DFT results

| compound | symmetry | system | theory | remark | result |
|---|---|---|---|---|---|
| Mn2ScTmC2 | P-4m2 | - | r²SCAN | - | spin polarisation of the current along its most favourable direction 44 %; largest altermagnetic splitting between spin-up and spin-down bands 1.90 eV; mean altermagnetic spin-splitting energy ⟨ΔE⟩ 0.912 eV; energy of the lowest non-altermagnetic order relative to the lowest altermagnetic order 13.3 meV per magnetic atom |
| Zn2OTe | P41212 | - | r²SCAN+rVV10 | - | calculated direct band gap 0.70 eV |
| Ca2Ni7 | R-3m | - | r²SCAN | - | compression modulus 123 GPa |
| Bi2Au3Cs3 | Cmce | (041) surface plane | r²SCAN | perhaps lowered by a distortion | surface energy per unit area 0.26 J/m^2 |
| Ba3As2O8 | R-3m | (01-15) surface plane | r²SCAN | - | surface energy per unit area 0.65 J/m^2 |
| PtRh4Co3 | P6_3/mmc | - | r²SCAN | - | site magnetic moment (max.) 2.23 Bohr magnetons; net magnetization 1.03 T; absolute spin polarisation at the Fermi level 29 %; ferromagnetic stabilization energy relative to the lowest competing magnetic order 45.9 meV per magnetic atom |
| RuGd2O5 | P4_2/m | - | r²SCAN | the magnetic order is undecided | net spin moment 0.00 μ_B/atom |
| Mn2O5S | I4_1/amd | - | r²SCAN+U | - | shear modulus G 40 GPa; elastic modulus (E) 107 GPa |